First-principles data

HSE06 run on GaAu2Zr (space group Fm-3m), Cd_Au defect, 1 in 16 finished: energy of substitution = 1.0 eV
PBEsol run on Ag2PO4 (space group Fddd) finished: cell length a = 5.275 Å, lattice constant b = 11.78 Å, lattice parameter c = 11.81 Å, mass density = 5.623 g/cm³, average nearest-neighbor distance = 1.712 Å, minimum distance between any two atoms = 1.552 Å
SCAN run on Mg2SiO4 (space group Fd-3m), Bi substituting for Mg, 25% Bi finished: total magnetic moment per cell = 1 μ_B, maximum local spin moment = 0.444 μ_B
rev-vdW-DF2 run on SnRb2Br2Cl4 (space group I4/mmm) finished: volume per atom = 31 Å^3/atom
PBEsol run on CoRh5 (10-10) surface (space group P-3m1), 9.2 Å film finished: N(E) within ~0.2 eV of E_F = 1.542 states/eV per atom, DOS spin polarization near E_F = -7.88 %, maximum local spin moment = 1.789 μ_B
r2SCAN run on CoTeO3 (space group Pnma) (remark: not the ground state) finished: E_f = -1.1 eV atom⁻¹
r2SCAN run on InBP2 (11-20) surface (space group P3m1), 3.6 Å film finished: EA = 4.2 eV
r2SCAN+D3(BJ) run on RhIr2La4 (110) surface (space group C2/m), 12.2 Å film finished: N(E) within ~0.2 eV of E_F = 0.667 states/eV per atom
HSE06 run on PbInTlCaBr6 (space group R3) finished: E_f = -1.3 eV atom⁻¹
GAM run on Pb2TeS (space group Pmmm) finished: volume per atom = 34 Å^3/atom
vdW-DF2 run on In2Au3CuIr2Sc8 (space group Pm) (remark: doubtful: it includes the strain energy of another functional's geometry) finished: enthalpy of mixing ΔH_mix from the R-3m end members Sc4IrCu2In and Sc4IrAu2In = 2.398 meV/atom
MACE-MPA-0 (machine-learned potential) run on Ca3Cu4Ga4 (space group I-43m) finished: bulk modulus B_0 = 60 GPa
PBEsol run on Be2SrP2 (space group I4/mmm), neutral V_P defect, 25-atom cell finished: theoretical largest energy gap near the Fermi level = 0.580 eV, theoretical occupied-unoccupied gap = 0.000 eV
PBEsol run on PdCu2Zn3 (space group P4/mmm) finished: N(E) within ~0.4 eV of E_F = 0.299 states/eV per atom
r2SCAN run on Al2PdTi3 (space group Cmmm) finished: E_f = -0.5 eV atom⁻¹
HISS+SOC run on WN2 (space group P6422), (11-20) surface, 12.6 Å film finished: workfunction = 5.6 eV
HSE06 run on Ti4C2SSe (11-20) surface (space group P-6m2), 6.4 Å film finished: N(E) within ~0.2 eV of E_F = 0.280 states/eV per atom
optB86b-vdW run on GaNiFe2 (space group P4/mmm), Pt_Ni defect, 25% Pt finished: N(E) within ~0.4 eV of E_F = 0.786 states/eV per atom, DOS spin polarization near E_F = -45.81 %, total magnetic moment per cell = 19.51 μ_B, maximum local spin moment = 2.357 μ_B
LDA run on SrMg5Se5S (space group Cm) finished: effective mass of electrons = 0.15 m0
r2SCAN run on NbZr4C4 (space group I4/m), Ti_Zr defect, 1 in 16 finished: cell length a = 7.311 Å, lattice parameter c = 4.700 Å, average distance from the dopant site to its 5 nearest neighbors = 2.256 Å, per-atom volume change ΔV/V_0 = -1.054 %
r2SCAN+SOC run on Cd6S5Se (space group P2/m), neutral H_i defect, 48-atom cell, from the pure elements (remark: doubtful: it includes the strain energy of another functional's geometry) finished: E_f = 0.8 eV
r2SCAN+rVV10 run on Fe2Si (space group P-62m) (remark: doubtful: it includes the strain energy of another functional's geometry) finished: E_f = -0.2 eV atom⁻¹ [observed: Fe2Si (phase not stated): formation enthalpy = -77.9 kJ/mol]
r2SCAN run on ScCaS2 (space group R-3m) finished: cell length a = 3.807 Å, lattice parameter c = 19.08 Å
PBEsol run on InBPAs (space group Pmm2), neutral P_As defect, 32-atom cell, from the pure elements finished: E_f = -0.3 eV
HSE06 run on BiCo2MgO6 (space group R3), neutral V_Bi defect, 40-atom cell, from the pure elements (remark: doubtful: it includes the strain energy of another functional's geometry) finished: E_f = 5.5 eV
r2SCAN run on V2W2S5Te3 (space group Pm), neutral v_W defect (4-fold site), 24-atom cell, from the pure elements (remark: doubtful: it includes the strain energy of another functional's geometry) finished: E_f = 3.3 eV
PBEsol run on Rh3W (space group I4/mmm) finished: bulk modulus B_0 = 317 GPa
PBEsol run on ZnFeTi4 (110) surface (space group P4/mmm), 4.2 Å film finished: workfunction = 4.1 eV
r2SCAN run on Al3PAsSb (space group C2221), (110) surface, 11.0 Å film finished: EA = 4.1 eV
HSE06 run on GaPd2Sc2 (space group Immm), neutral V_Pd defect, 30-atom cell finished: N(E) within ~0.4 eV of E_F = 0.507 states/eV per atom
HSE06 run on AlGaSc, (001) film, about 8 Å thick (on the ordered crystal's own axes), with Cd for the outermost Ga finished: N(E) within ~0.2 eV of E_F = 0.600 states/eV per atom
HSE06 run on Ti5V3C4 (space group Cm), neutral C vacancy (site 1 of 4), 36-atom cell finished: N(E) within ~0.4 eV of E_F = 0.523 states/eV per atom